tetragonal La2Ni4AlSi3 (P4mm, tetragonal) was studied in r²SCAN, where its bulk modulus equals 113 GPa.

Within the RPA on formation and cohesion (on r²SCAN's orbitals), tetragonal CaMg4Pd2 (P42/mnm, tetragonal) is found to have a cohesive energy by the RPA of 2.48 eV per atom and a formation energy by the RPA of -0.46 eV per atom.

The (20-1) surface of Ba5Bi2O2 (C2/m) was studied in r²SCAN+rVV10, where its ionization potential equals 2.34 eV.

orthorhombic Y2Al (Pnma, orthorhombic) (spin polarization neglected) was studied in r²SCAN, where its density equals 4.24 g/cm³, its cohesive energy equals 4.28 eV/atom and its states at Fermi level equals 0.784 per eV per atom. As measured, Y2Al (Pnma) has a density of 4.344 g/cm³ (X-ray density).

Within HSE06, rankinite (tricalcium disilicate) is found to have a calculated band gap of 6.17 eV.

Within r²SCAN+U, Mn3(P2O7)2 (P21/c) is found to have a density of 3.34 g/cm³ and an energy above competing phases of 24 meV/atom.

Within r²SCAN, monoclinic Ba2FeO4 (P21/c, monoclinic) is found to have an energy of formation of -2.44 eV per atom.

hexagonal Li3P (P63/mmc) was studied in r²SCAN, where its energy of formation equals -0.80 eV per atom.

Within HSE06, rhombohedral BaZn(CO3)2 (R3, rhombohedral) is found to have a calculated least direct gap of 5.69 eV.

monoclinic KBi5S8 (C2/m, monoclinic) was studied in HSE06, where its energy of formation equals -0.45 eV per atom.

Sn3Se3S (P21/m) was studied in HSE06, where its calculated band gap equals 0.14 eV.

The (131) surface plane of orthorhombic Ti2ZnGa3 (Cmmm, orthorhombic) was studied in r²SCAN, where its work function equals 4.41 eV.